First-principles data

When an interstitial H atom near the interface of a SiO$_{2}$ layer on Ge(001) (1.0 Å from interface 2 in a-SiO$_{2}$, bonded to 1 O for q = +1 and to 1 O for q = -1) is calculated with r2SCAN (remark: one site in one model; one charge is only metastable; includes a wider rearrangement of the stack; the H stays a proton, with its electrons on the stack's own atoms; the same calculation in HSE06 missed its lab check), the Fermi energy relative to the Ge VBM at which charge states 0 and -1 are equally stable is 0.37 eV.
When an interstitial O atom near the interface of an Al$_{2}$O$_{3}$ layer on Ge(001) (0.1 Å into the amorphous Al2O3 from interface 2, the lower (001) face of Ge against Al2O3, bonded to 1 Al + 2 Ge at charge 0, bonded to 2 Ge at charge -2) is calculated with TASK (remark: one site in one model; one charge is only metastable; includes a wider rearrangement of the stack; its rebonding leaves an atom further out short of a bond; the defect moves or rebonds away from this site; not converged with the cell's size; the same calculation in HSE06 missed its lab check), the Fermi energy relative to the Ge VBM at which charge states 0 and -1 are equally stable is 2.07 eV and the Fermi energy relative to the Ge VBM at which charge states 0 and -2 are equally stable is 1.24 eV.